a layer of atomic H on the Pd(111) surface, 10.1 H atoms/nm² | RPBE on rescaled rev-vdW-DF2 geometries (remark: the same calculation in rev-vdW-DF2 missed its lab check on pure metals) | mean adsorption energy per H atom (H taken from gaseous ½ H2, negative if exothermic): -0.39 eV
adsorbed layer of atomic hydrogen on the Sc-terminated ScSi(010) surface, axes c < a < b, 10.3 H atoms/nm² | r²SCAN+rVV10 on rescaled rev-vdW-DF2 geometries (remark: the same calculation in rev-vdW-DF2 missed its lab check on pure metals) | mean adsorption energy per H atom (H taken from gaseous ½ H2, negative if exothermic): -0.16 eV